We ran r2SCAN+rVV10 on the reaction Nb-O + NH3 → Nb-NH2 + H-O of one molecule with one Nb-O bond in Nb2O5 glass (for one 2.01 Å Nb–O linkage taken as typical, its target Nb having 5 bonds to O and its leaving O bridging 3 Nb at 105° and 124° to the linkage, with the molecule at the site before reaction) (remark: a learned potential made the glass; other bonds change too) and found that its separation between the Nb under attack and the departing O is 2.02 Å, its Nb–N_mol distance at the attacked Nb is 3.22 Å, its separation of the migrating hydrogen from the molecule-derived nitrogen is 1.02 Å and its distance of the transferred hydrogen atom from the leaving oxygen atom is 2.04 Å.